At the r2SCAN+rVV10 level, the reaction Si-C + H2O → Si-OH + H-C of one molecule with one Si-C bond in CH2-bridged OSG (SiCOH) with CH2 at 25% of the bridging sites (modeled as Si32C16O48H32) (at one 1.87 Å bond picked for a low product, with the attacked Si bonded to 2 O and 2 C, and the leaving C to 2 H and 2 Si at angles of 107°, 111° and 116° to the bond, in the product) (remark: the glass is a bond-switching model) shows a distance from the attacked Si to the leaving C of 3.54 Å, a distance from the attacked Si to the molecule's O of 1.63 Å, a distance from the molecule's O to the transferred H of 2.47 Å and a distance from the leaving C to the transferred H of 1.09 Å. At the r2SCAN+rVV10 level, the reaction Si-C + HCl → Si-Cl + H-C of one molecule with one Si-C bond in a-SiCN:H (39 at.% H, Si36N22C28H54) (at one 1.89 Å bond picked for a low transition state and for a low product, with the attacked Si bonded to 1 H, 1 N and 2 C, and the leaving C to 1 H and 3 Si at angles of 90°, 110° and 146° to the bond, with the molecule beside it, before it reacts) (remark: the glass is a bond-switching model) shows a distance from the attacked Si to the leaving C of 1.89 Å, a distance from the attacked Si to the molecule's Cl of 4.51 Å, a distance from the molecule's Cl to the transferred H of 1.31 Å and a distance from the leaving C to the transferred H of 3.83 Å. According to r2SCAN+rVV10, the reaction Si-C + H2 → Si-H + H-C of one molecule with one Si-C bond in a-SiOCN (11 at.% H, Si40O40N18C10H14 supercell) (at one 1.84 Å bond picked as typical, with the attacked Si bonded to 1 O, 2 N and 1 C, and the leaving C to 2 H and 2 Si at angles of 106°, 113° and 114° to the bond, with the molecule beside it, before it reacts) (remark: the glass is a bond-switching model) has a distance from the attacked Si to the leaving C of 1.84 Å, a distance from the attacked Si to the molecule's attacking H of 5.56 Å, a distance from the molecule's attacking H to the transferred H of 0.75 Å and a distance from the leaving C to the transferred H of 5.42 Å. At the r2SCAN+rVV10 level, the reaction Si-CH3 + HCl → Si-Cl + CH4 of one molecule with one Si-CH3 bond in a-SiC:H with 42 at.% H (modeled as Si40C44H60) (at one 1.89 Å bond picked as typical, with the attacked Si bonded to 4 C, and the leaving C to 3 H and 1 Si at angles of 111°, 111° and 112° to the bond, with the molecule beside it, before it reacts) (remark: the glass is a bond-switching model) shows a distance from the attacked Si to the leaving C of 1.88 Å, a distance from the attacked Si to the molecule's Cl of 3.90 Å, a distance from the molecule's Cl to the transferred H of 1.28 Å and a distance from the leaving C to the transferred H of 2.51 Å. At the r2SCAN+rVV10 level, the reaction Si-CH3 + HF → Si-F + CH4 of one molecule with one Si-CH3 bond in amorphous porous organosilicate (SiCOH) with a 2:3 molar ratio of methyl groups to silicon (Si27C18O45H54 structural model) (before reaction, with the molecule sitting by one 1.83 Å bond taken as typical, where the attacked silicon bonds to 3 O and 1 C and the departing carbon to 3 H and 1 Si, making angles of 110°, 110° and 112° with the bond) (remark: the glass is a bond-switching model) shows a distance from the attacked Si to the leaving C of 1.83 Å, a distance from the attacked Si to the molecule's F of 3.61 Å, a distance from the molecule's F to the transferred H of 0.95 Å and a distance from the leaving C to the transferred H of 2.89 Å. According to r2SCAN+rVV10, the reaction Si-C + H2 → Si-H + H-C of one molecule with one Si-C bond in hydrogen-free silicon oxycarbide glass with 9 atomic percent carbon (simulated as Si42C10O64) (at one 2.05 Å bond picked for a low transition state, with the attacked Si bonded to 2 O and 2 C, and the leaving C to 4 Si at angles of 100°, 101° and 113° to the bond, with the molecule beside it, before it reacts) (remark: the glass is a bond-switching model) has a distance from the attacked Si to the leaving C of 2.05 Å, a distance from the attacked Si to the molecule's attacking H of 3.88 Å, a distance from the molecule's attacking H to the transferred H of 0.75 Å and a distance from the leaving C to the transferred H of 4.37 Å. At the r2SCAN+rVV10 level, the reaction Si-C + HBr → Si-Br + H-C of one molecule with one Si-C bond in a-SiBCN (8 at.% H, Si28B24N54C8H10 supercell) (product state for one representative 1.96 Å Si–C bond, attacked Si initially coordinated by 3 N and 1 C, leaving C by 1 B and 3 Si at 80°, 108° and 134° to that bond) (remark: the glass is a bond-switching model; other bonds change too; the molecule splits at another bond first) shows a distance from the attacked Si to the leaving C of 3.44 Å, a distance from the attacked Si to the molecule's Br of 2.26 Å, a distance from the molecule's Br to the transferred H of 4.99 Å and a distance from the leaving C to the transferred H of 1.10 Å. According to r2SCAN+rVV10, the reaction Si-CH3 + HCl → Si-Cl + CH4 of one molecule with one Si-CH3 bond in Si30C10O55H30 model of organosilicate glass (SiCOH) with a methyl-to-silicon ratio of 1:3 (at one 1.84 Å bond picked for a low product, with the attacked Si bonded to 3 O and 1 C, and the leaving C to 3 H and 1 Si at angles of 111°, 111° and 111° to the bond, with the molecule beside it, before it reacts) (remark: the glass is a bond-switching model) has a distance from the attacked Si to the leaving C of 1.84 Å, a distance from the attacked Si to the molecule's Cl of 7.08 Å, a distance from the molecule's Cl to the transferred H of 1.29 Å and a distance from the leaving C to the transferred H of 5.34 Å. At the r2SCAN+rVV10 level, the reaction Si-CH3 + H2O → Si-OH + CH4 of one molecule with one Si-CH3 bond in amorphous organosilicate dielectric (SiCOH) containing one -CH3 group per silicon atom (simulated as Si22C22O33H66) (before reaction, with the molecule sitting by one 1.84 Å bond taken as typical, where the attacked silicon bonds to 3 O and 1 C and the departing carbon to 3 H and 1 Si, making angles of 109°, 111° and 113° with the bond) (remark: the glass is a bond-switching model) shows a distance from the attacked Si to the leaving C of 1.84 Å, a distance from the attacked Si to the molecule's O of 3.59 Å, a distance from the molecule's O to the transferred H of 0.97 Å and a distance from the leaving C to the transferred H of 3.47 Å.